{"formula": "cubic SrCuGe (001) surface", "sg": "P2_13, no. 198", "case": "d_slab = 9.7 Å", "xc": "r2SCAN meta-GGA", "WF [eV]": 3.2}